DFT results

We ran r²SCAN+rVV10 on orthorhombic intermetallic HfSn$_{2}$ [No. 63] (-1.5% biaxial strain in the (001) plane) and found that its computed E$_{gap}$ is 0.00 eV. We ran DFT-HSE06 on rhombohedral Mg$_{2}$HfGeSe$_{6}$ [No. 146] and found that its computed E$_{gap}$ is 0.65 eV. When CuAu-I ordered InGaAs2 [P-4m2] (+3% uniaxial strain along [001], other dimensions held) is calculated with LDA (VWN), the computed E$_{gap}$ is 0.00 eV. In experiments on Ga0.5In0.5As (alloy), the band gap is 0.8 eV (polycrystal, 100 K, direct, n = 5e16 to 2.5e18 cm-3, photoconductivity). When rhombohedral Ca$_{2}$HgI$_{4}$ (calcium mercury iodide) [No. 166] is calculated with DFT (LDA), the computed E$_{gap}$ is 3.04 eV. When BaGeF6 [R-3m] (on the lattice of BaSiF6) is calculated with r²SCANh, the computed E$_{gap}$ is 8.34 eV. We ran DFT-r2SCAN on tetragonal Na$_{2}$MnSnS$_{4}$ (sodium manganese tin sulfide) [No. 82] (+3% biaxial strain in the (001) plane, other dimensions held) and found that its computed E$_{gap}$ is 2.01 eV. As measured, unstrained NaSn0.5Mn0.5S2 (alloy, trigonal, R-3m) has a band gap of 0.7 eV. We ran r²SCAN+rVV10 on rhombohedral Mg$_{3}$Hg$_{4}$S$_{5}$Se$_{2}$ [No. 160] and found that its computed E$_{gap}$ is 0.53 eV. We ran DFT-PBEsol on cubic Sr$_{2}$ZrFeO$_{6}$ (strontium zirconium iron oxide) [No. 225] and found that its computed E$_{gap}$ is 0.00 eV. We ran DFT-PBEsol on monoclinic TaNSe [No. 12] and found that its computed E$_{gap}$ is 0.23 eV. When orthorhombic intermetallic MgLaScPt$_{2}$ [No. 22] is calculated with DFT-PBEsol, the computed E$_{gap}$ is 0.00 eV. When cubic Cd$_{3}$PbSe$_{4}$ (cadmium lead selenide) [No. 221] is calculated with DFT-HSE06, the computed E$_{gap}$ is 0.00 eV. We ran DFT-HSE06 on 3R-MoTe$_{2}$ and found that its computed E$_{gap}$ is 1.26 eV. Experiment gives MoTe2 (2H) a band gap of 1.0 eV (bulk, approximate value). When cubic intermetallic NbVW$_{2}$ [No. 225] is calculated with DFT-PBEsol, the computed E$_{gap}$ is 0.00 eV. We ran HISS on cubic intermetallic VCu$_{7}$ [No. 225] and found that its computed E$_{gap}$ is 0.00 eV. When tetragonal BaRuNiAs$_{2}$ (barium ruthenium nickel arsenide) [No. 119] is calculated with v2-sregTM, the computed E$_{gap}$ is 0.00 eV. When Si2SnGe [Fmm2] is calculated with MS-PBEl (remark: doubtful: the gap is so narrow that the bands may be crossed or inverted), the computed E$_{gap}$ is 0.08 eV.